{"formula": "rhombohedral LaOF", "case": "oxygen on the fluorine site (OF)", "xc": "r2SCAN with HSE06 band edges", "remark": "further charges may be stable", "transition level above valence band (0/-1) [eV]": 1.23, "transition level below conduction band (0/-1) [eV]": 4.62}
{"formula": "monoclinic Ag2ZnSiS4", "sg": "Pc, no. 7", "case": "aluminum replacing zinc (AlZn)", "xc": "HSE06", "remark": "further charges may be stable", "transition level above valence band (+1/-1) [eV]": 2.81, "transition level below conduction band (+1/-1) [eV]": 0.14}